Calculations on the hexagonal Ti$_2$NSb(11$\bar{2}$0) surface (No. 194) (film 8.0 angstroms in thickness) with GGA-PBEsol yield an electron work function of 3.9 eV.

Calculations on arsenic replacing nitrogen in orthorhombic NiCN$_2$ (No. 63) (1 of 16 replaced) with vdW-DF2 (remark: doubtful: it includes the strain energy of another functional's geometry) yield an energy of substitution of 2.8 eV.

With HSE06+D3(BJ), we obtain for lithium replacing sulfur in rhombohedral gallium sulfide GaS (No. 166) (1 of 14 replaced) (remark: doubtful) a total spin magnetic moment of the cell of 0.500 μ_B and a largest on-site spin moment of 0.052 μ_B.

With r²SCAN, we obtain for the orthorhombic Ni-Al compound Ni$_4$Al(100) surface (No. 74) (film 7.6 angstroms in thickness) a total magnetic moment per atom of 0.4 μ_B/atom.

With r²SCAN, we obtain for a neutral Zr vacancy (next to 2 Sc and 9 Zr) in ScZr7 (Immm) (24-atom cell) a mean radial shift ⟨Δr⟩ of the defect's first neighbours (negative if inward) of -0.051 angstrom and a maximum atomic displacement in the host lattice of 0.361 angstrom.

Calculations on AgAu5Ge2 (Amm2) with GGA-PBEsol yield a ρ$_{calc}$ of 14.93 g/cm^3, a ⟨d$_{NN}$⟩ of 2.833 angstrom, an a-axis length of 4.878 angstrom, a length of lattice vector b of 5.757 angstrom, a unit-cell edge length c of 9.808 angstrom and an Ag–neighbour distance averaged over the 12 closest atoms of 2.901 angstrom.

With HSE, we obtain for bismuth replacing tin in rhombohedral Au-Sn compound Au$_5$Sn (No. 155) (1 of 4 replaced) an energy of substitution of 0.6 eV.

Calculations on In6Ga2Te3Se3S2 (Cm) with MACE-MPA-0+D3(BJ) (machine-learned potential) yield an enthalpy of formation of -0.4 eV per atom.

With r²SCAN+D3(BJ)-ATM, we obtain for δ-SnAu a density of states within about 0.4 eV of the Fermi energy of 0.316 states/eV per atom.

With TM, we obtain for the (100) surface of Pd5Te (Cmmm) (8.1 Å film) a density of states within about 0.2 eV of the Fermi energy of 0.928 states/eV per atom.

Calculations on tetragonal gold silver germanide Au$_5$Ag$_4$Ge (No. 123) with r²SCAN+SOC yield a density of states within about 0.2 eV of the Fermi energy of 0.310 states/eV per atom.

With WC, we obtain for tetragonal Mn-Ir-Pt-Sn compound Mn$_2$IrPtSn$_2$ (No. 115) a theoretical band gap E$_g$ of 0.0 eV.

With WC, we obtain for palladium replacing silicon (site 1 of 4) in 8H-SiC (12.5% Pd substitution) (remark: doubtful) a total spin magnetic moment of the cell of 0.272 μ_B and a largest on-site spin moment of 0.088 μ_B.

With r²SCAN, we obtain for the rhombohedral Mg-Y-Au-Zn compound MgYAu$_4$Zn$_2$(11$\bar{2}$0) surface (No. 166) (film 11.2 angstroms in thickness) (remark: doubtful) a density of states within about 0.2 eV of the Fermi energy of 0.461 states/eV per atom.

With MACE-MPA-0 (machine-learned potential), we obtain for hexagonal Sr-Au-In compound SrAu$_2$In (No. 194) (remark: without LO-TO splitting) a maximum zone-center phonon frequency (no LO-TO splitting) of 118 1/cm.

Calculations on cubic Zr-Rh-Sn compound Zr$_6$RhSn (No. 200) with TM yield a density of states within about 0.4 eV of the Fermi energy of 1.167 states/eV per atom.

Calculations on trigonal niobium tungsten aluminum carbide NbWAlC (No. 164) with GGA-PBEsol yield a density of states within about 0.4 eV of the Fermi energy of 0.418 states/eV per atom.

Calculations on rhombohedral AlGa$_3$N$_3$P (No. 160) with GGA-PBEsol yield an enthalpy of formation of -0.5 eV per atom.

With HISS, we obtain for chlorine replacing oxygen in Al$_2$CuO$_4$ spinel (12.5% Cl substitution) a total spin magnetic moment of the cell of 1 μ_B and a largest on-site spin moment of 0.566 μ_B.

Calculations on a neutral vacant silver site (site 2 of 2) in triclinic AgPS$_4$ (No. 2) (supercell of 36 atoms) with rVV10 yield a total spin magnetic moment of the cell of 1 μ_B and a largest on-site spin moment of 0.219 μ_B.

Calculations on Ti4CoAl3 (Cm) with rev-vdW-DF2 (remark: doubtful: it includes the strain energy of another functional's geometry) yield an enthalpy of formation of -0.3 eV per atom.

With HISS, we obtain for neutral hydrogen at an interstitial site in orthorhombic hafnium cobalt arsenide HfCoAs (No. 62) (supercell of 24 atoms) a density of states within about 0.4 eV of the Fermi energy of 0.281 states/eV per atom.

With GGA-PBEsol, we obtain for the (0001) surface of Ni2Se3 (R-3c) (10.4 Å film) a surface energy γ of 0.2 J/m^2.

Calculations on the tetragonal Ti-Ni-Cu-Al compound Ti$_2$Ni$_2$CuAl$_5$(100) surface (No. 127) (film 4.3 angstroms in thickness) with HSE12 (remark: doubtful: it includes the strain energy of another functional's geometry) yield a surface energy γ of 2.1 J/m^2.